DFT results

Compound  System  Method  Bond length from Si to the ligand's O on N [Å]  Bond length from Si to the ligand's carbonyl O [Å]  Shortest bond length from Si to hydroxide [Å]  Longest bond length from Si to hydroxide [Å]
[Si(C2H3NO2)(OH)3]⁻ anion in water  trigonal bipyramidal, singlet, ligand bound by 1 O on N and 1 carbonyl O; ligand, in any protonation state: acetohydroxamate  B3LYP-D4/C-PCM with no outer waters  1.722  1.831  1.682  1.733